Computed values

Compound; Case; Method; Core-level Mo 3d5/2 binding energy (from the Fermi level, calibrated to one measured line) [eV]; Core-level Mo 3d5/2 binding-energy shift (relative to the substrate's own line) [eV]
p(2×1)-O/Mo(110) (0.5 ML, threefold hollow); "surface Mo atom (bonded to 2 O and 10 Mo, and to O of the adsorbate; 1.1 Å below the adsorbate-free surface's top heavy atom) beside intact adsorbed MeOH, coverage 0.89 per nm²"; RPBE ΔSCF on r2SCAN+rVV10 geometries; 228.32; 0.42